Calculated properties

compound	system	method	remark	result
amorphous SiO2 with 4.1 OH per nm²	etch step (*O)3SiF + HF(g) → (*O)2SiF2 + *OH (HF breaking the Si-O back bond), at a site where one Si atom starts bonded to F at 1.58, O at 1.60, O at 1.61, O at 1.63 Å, 1.45 nm² cell	HSE06-D3(BJ)//r²SCAN+rVV10	r2SCAN+rVV10 missed its lab check on barriers; one patch of a glass that a learned potential made; one site of one small amorphous model; the reference surface relaxed to a lower form; the surface is metastable, as it has a lower form	reaction barrier with respect to the adsorbed reactant 1.31 eV; transition state energy with respect to the separated reactants 0.90 eV; reverse barrier 2.21 eV
Si(111) capped by a monolayer of H, one on each topmost Si	etch step (*Si)SiF3 → *SiF + SiF2(g) (SiF2 leaving; once the site has reacted with 2 HF), 1.15 nm² supercell	HSE06-D3(BJ)//r²SCAN+rVV10	r2SCAN+rVV10 missed its lab check on barriers	activation energy 2.47 eV; reverse barrier height referenced to the adsorbed products 0.75 eV
clean Ge(001)-2x1	reaction C (adatom) + Ge (top layer) → C (top layer) + Ge (adatom) (an adatom's exchange into the top layer), 2.56 nm² supercell	r²SCAN+rVV10	not checked against measurements	activation barrier relative to an intermediate 0.23 eV; activation energy of the reverse reaction starting from an intermediate 0.82 eV; overall energy barrier (largest rise from any state to a later one) 0.23 eV
amorphous Si3N4 with 4.3 NH2 and 4.3 NH per nm², carrying the product of Mo(CO)6 → Mo(CO)5* + CO	reaction Mo(CO)5* + H2 → Mo(CO)5(H2) (which leaves the surface), surface cell area 1.16 nm²	rev-vdW-DF2//r²SCAN+rVV10	not checked against measurements; its edge-sharing tetrahedra may be unusually reactive; one patch of a glass that a learned potential made; the slab has a lower form	energy barrier with respect to the adsorbed state 1.01 eV; E<sub>TS</sub> relative to the separated reactants 0.91 eV; reaction energy from the separated reactants to the adsorbed products 0.50 eV; ΔE, separated reactants → separated products 1.09 eV; by-product desorption energy 0.58 eV